VNiP (space group F-43m), (110) surface, 7.6 Å film
functional: PET-OMat-S (machine-learned potential)
surface energy σ: 1.2 J/m²

rock-salt CaSe (space group Fm-3m), (001) facet, slab thickness = 8.9 Å
functional: SevenNet-l3i5 (machine-learned potential)
surface energy σ: 0.4 J/m²

Nb, (110) facet, slab thickness = 14.0 Å
functional: DFT (PBEsol)
remark: doubtful: it includes the strain energy of another functional's geometry
surface energy σ: 2.3 J/m²
measured: Nb (Im-3m): mean surface energy = 2.1 J/m² (high temperature, printed temperature unit doubtful)

PbCdSeTe (space group P3m1), (11-20) facet, slab thickness = 6.9 Å
functional: LAK
remark: doubtful: it includes the strain energy of another functional's geometry
surface energy σ: 0.2 J/m²

RhLiRb2Cl6 (space group P-3m1), (10-10) facet, slab thickness = 17.9 Å
functional: DFT (PBEsol)
surface energy σ: 0.1 J/m²

Ag2GeS3 (space group Cmc21), (010) surface, 3.5 Å film
functional: PET-MAD-S 1.6+D3(BJ) (machine-learned potential)
surface energy σ: 0.4 J/m²

AgCo (space group R-3m), (11-20) facet, slab thickness = 8.0 Å
functional: EAM (force field)
surface energy σ: 1.3 J/m²

MoTiN2 (space group P-3m1), (10-10) facet, slab thickness = 4.9 Å
functional: DFT (PBE)
remark: doubtful: it includes the strain energy of another functional's geometry
surface energy σ: 1.9 J/m²